DFT results

Crystal & Symmetry & Functional & Hole-band spin splitting [meV] & Linear spin-splitting coefficient for holes [eV Å] & Spin-orbit-induced spin splitting in the conduction band [meV] & Conduction-band spin-splitting coefficient α [eV Å] \\
\hline
Cs2LiVSe4 & Fddd & r2SCAN + SOC & 0.00 & 0.00 & 0.00 & 0.00 \\
Cs3InI4 & Cmmm, orthorhombic & r2SCAN + SOC & 0.00 & 0.00 & 0.00 & 0.00 \\